Simulation summary

At the DFT-LDA level, Fe$_2$BC$_3$ in Fmm2 shows a calculated band gap of 0.00 eV.
According to DFT (PBEsol), Cd$_2$SbPO$_6$ in Cmcm has a formation energy of -1.68 eV per atom.
According to PET-OMAD-S (machine-learned potential), Zr3GeP in P1 (Cm order with 38% unlike pairs) has a volume of 19.7 Å³ per atom.
At the r2SCAN+D3(BJ) level, C$_8$H$_8$I$_4$ in P2$_1$/c (+2% [010] uniaxial strain) shows a hole mass (harmonic mean over directions) of 1.322 m_e.
At the HSEsol level, ordered CaCuCrTe$_{0.5}$S$_{2.5}$ in Pm shows a volume of 18.8 Å³ per atom.
At the DFT (PBEsol) level, alpha-trilithium nitride (-2.4% (0001) biaxial strain) shows a lowest optical phonon at the zone centre (negative if imaginary) of -137.4 cm⁻¹, a mean electronic relative permittivity of 6.002 and a long-wavelength refractive index (mean over directions) of 2.450. In experiments on unstrained Li3N (P6/mmm), the refractive index is 2.12 (at 589 nm).
According to HSE06 hybrid DFT, CdGa$_4$Bi$_4$Se in R3m (at 4 GPa) has a calculated band gap of 0.00 eV.
At the MACE-MPA-0 (machine-learned potential) level, Fe2Al3 in P-3m1 (remark: not the ground state) shows a formation energy of -0.24 eV per atom.